DFT results

r²SCAN run on Mg4Sn3 (Immm) finished: N(EF) = 0.35 per eV per atom
r²SCAN run on MnNi14Ga (Amm2) finished: N(EF) = 1.00 per eV per atom
r²SCAN run on NbAu3 (P4/mmm) finished: N(EF) = 0.53 per eV per atom
r²SCAN run on ScPdSn4 (I4/mcm) finished: N(EF) = 0.39 per eV per atom
r²SCAN run on Ag3ZnCr8Se16 (R3m) finished: N(EF) = 0.35 per eV per atom
r²SCAN run on Sc4N (C2/c) finished: N(EF) = 0.84 per eV per atom
r²SCAN run on Nb12IrIn3 (Pmmm) finished: N(EF) = 0.94 per eV per atom
r²SCAN run on Hf6RuRh5 (Cmmm) finished: N(EF) = 0.83 per eV per atom